{"compound": "Mn₂FeGe(110) surface", "space_group": "No. 216", "system": "8.0-Å-thick slab", "method": "HSE06", "net spin moment [Bohr magnetons per atom]": 2.48}
{"compound": "Ba₅Ag₃", "space_group": "No. 69", "method": "r²SCAN", "density of states N(E) averaged over approximately EF ± 0.4 eV [states/eV per atom]": 0.977}
{"compound": "CsGdS₂", "space_group": "No. 166", "system": "neutral missing Cs atom (v(Cs)), 28-site supercell, all Δμ = 0 relative to the elemental phases", "method": "PBEsol", "formation energy [eV]": 2.99}
{"compound": "NbPd(100) surface", "space_group": "No. 12", "system": "4.5-Å-thick slab", "method": "PBEsol", "remark": "doubtful", "density of states N(E) averaged over approximately EF ± 0.2 eV [states/eV per atom]": 0.833}
{"compound": "BaReF₆", "space_group": "No. 166", "system": "Re-site Mn (Mn(Re)), site fraction 1/8", "method": "PBEsol", "total spin magnetic moment of the cell [Bohr magnetons]": 24, "highest spin moment of any atom [Bohr magnetons]": 2.515}
{"compound": "HfZrS₂Se₂", "space_group": "No. 12", "system": "2D sheet, number of layers: 3", "method": "HSE03", "calculated band gap [eV]": 1.24}
{"compound": "Na₂CdBr₂Cl₂", "space_group": "No. 65", "method": "WC", "conduction-band effective mass [mₑ]": 0.37}
{"compound": "MnSb₂", "space_group": "No. 205", "method": "SevenNet-0 (machine-learned potential)", "atomic volume [Å³/atom]": 21.3}
{"compound": "MnCo2PtNi4", "space_group": "P-4m2", "method": "PBEsol+DMFT", "maximum long-time d-shell magnetic moment in the paramagnetic phase [Bohr magnetons]": 3.117, "largest instantaneous d-shell magnetic moment [Bohr magnetons]": 3.396}
{"compound": "Mg₇ReC₁₂", "space_group": "No. 12", "system": "near configuration", "method": "r²SCAN", "shortest Re–Re distance [Å]": 2.526}
{"compound": "HfAgZn(11-20) surface", "space_group": "No. 187", "system": "11.3-Å-thick slab", "method": "HSE06", "electron work function [eV]": 4.45}
{"compound": "ordered CdSe₀.₂Te₀.₈", "space_group": "No. 119", "system": "neutral Se antisite on the Te site (Se(Te)) (site 2 of 2), 30-site supercell, all Δμ = 0 relative to the elemental phases", "method": "LDA", "formation energy [eV]": -0.27}
{"compound": "Ni₄Zn₃Ge", "space_group": "No. 139", "method": "PBEsol", "ΔEf [eV per atom]": -0.28}
{"compound": "HfTi₂Si₂", "space_group": "No. 127", "method": "r2SCAN+SOC", "density of states N(E) averaged over approximately EF ± 0.4 eV [states/eV per atom]": 0.668}
{"compound": "NiAgCu2Al6", "space_group": "Cm", "system": "neutral Al vacancy (site 4 of 6), 30-atom cell", "method": "PBEsol", "density of states N(E) averaged over approximately EF ± 0.4 eV [states/eV per atom]": 0.228}
{"compound": "Pd₂P", "space_group": "No. 36", "method": "HSE06", "remark": "doubtful: it includes the strain energy of another functional's geometry", "ΔEf [eV per atom]": -0.58}
{"compound": "Zr3Ni4Ge2Si2", "space_group": "C2/m", "system": "neutral H interstitial, 33-atom cell", "method": "LDA", "density of states N(E) averaged over approximately EF ± 0.4 eV [states/eV per atom]": 0.421}
{"compound": "Sc₅Pt₄Ga", "space_group": "No. 123", "system": "Ga-site Al (Al(Ga)), site fraction 1/4", "method": "r²SCAN", "density of states N(E) averaged over approximately EF ± 0.4 eV [states/eV per atom]": 0.533}
{"compound": "Ti3In", "space_group": "Pm-3m", "system": "Ge substituting for In, 1 in 8", "method": "rev-vdW-DF2", "energy of substitution [eV]": -0.95}
{"compound": "Mg₂AuSn", "space_group": "No. 123", "method": "HSE03+SOC", "calculated band gap [eV]": 0.00}
{"compound": "MgPtCuIn", "space_group": "F-43m", "method": "r²SCAN", "calculated band gap [eV]": 0.00}
{"compound": "CaAu6Zn6", "space_group": "P6/mmm", "system": "neutral Zn vacancy, 39-atom cell, from the pure elements", "method": "r²SCAN", "formation energy [eV]": 0.82}
{"compound": "Ir2Si", "space_group": "Pnma", "system": "Cu substituting for Si, 12.5% Cu", "method": "r²SCAN", "a-axis length [Å]": 5.256, "lattice parameter b [Å]": 3.998, "unit-cell edge length c [Å]": 7.663, "avg. dopant–NN distance (7 neighbors) [Å]": 2.537, "change in average atomic volume [%]": -0.210}
{"compound": "SrHfPt", "space_group": "P4/nmm", "method": "LDA", "density of states N(E) averaged over approximately EF ± 0.2 eV [states/eV per atom]": 0.859}